First-principles data

## low-density a-InGaZnO4 (ρ = 5.24 g/cm³), O atom (bonded to 3 In; 3.78 Å from the defect) at interstitial H (charge -1; as H on metal; nearest metals Ga at 1.6 Å, In at 2.7 Å, Ga at 2.7 Å, Ga at 2.9 Å and Zn at 2.9 Å)
DFT-r2SCAN results
remark: not checked against measurements; a learned potential made the glass; usually not the lowest form at this charge; without the cell's charged background, about 0.2 eV higher per unit of positive charge; with the core hole its sign may differ
initial-state O 1s core-level binding energy shift relative to the O average in the defect-free film: 0.02 eV
defect-induced initial-state shift in the O 1s binding energy of the same atom: -0.11 eV

## indium gallium oxide (amorphous, 1 In per 1 Ga), O atom (neighbours Ga at 1.81 Å (which has 5 O), In at 2.06 Å (5 O), In at 2.10 Å (5 O); 2.47 Å from the defect) at interstitial H (charge -1; as H on metal; nearest metals Ga at 1.7 Å, In at 2.0 Å, Ga at 3.3 Å, In at 3.3 Å and In at 3.4 Å)
DFT-r2SCAN results
remark: not checked against measurements; a learned potential made the glass; usually not the lowest form at this charge; without the cell's charged background, about 0.2 eV higher per unit of positive charge; with the core hole its sign may differ
initial-state O 1s core-level binding energy shift relative to the O average in the defect-free film: -0.78 eV
defect-induced initial-state shift in the O 1s binding energy of the same atom: -0.61 eV

## amorphous In-Ga-Zn-O (In:Ga:Zn = 1:3:6), O atom (bonded to 4 Zn; 3.71 Å from the defect) at an O vacancy holding one H (charge +1; as H on metal; the missing O was bonded to 2 Ga and 2 Zn; nearest metals Ga at 1.9 Å, Zn at 2.1 Å, Zn at 2.5 Å, Ga at 3.0 Å and Zn at 3.1 Å)
DFT-r2SCAN results
remark: not checked against measurements; a learned potential made the glass; without the cell's charged background, about 0.2 eV higher per unit of positive charge; with the core hole its sign may differ
initial-state O 1s core-level binding energy shift relative to the O average in the defect-free film: -0.05 eV
defect-induced initial-state shift in the O 1s binding energy of the same atom: -0.21 eV

## indium gallium oxide (amorphous, 2 In per 1 Ga), O atom (bonded to 2 In and 1 Ga; to 1 In and 2 Ga without the defect; 3.71 Å from the defect) at an O vacancy (charge 0; the missing O was bonded to 1 In and 2 Ga; nearest metals In at 1.7 Å, Ga at 1.8 Å, Ga at 2.5 Å, Ga at 3.3 Å and In at 3.4 Å)
DFT-r2SCAN results
remark: not checked against measurements; a learned potential made the glass; includes a lasting rearrangement of the glass; with the core hole its sign may differ
initial-state O 1s core-level binding energy shift relative to the O average in the defect-free film: 0.10 eV
defect-induced initial-state shift in the O 1s binding energy of the same atom: -0.53 eV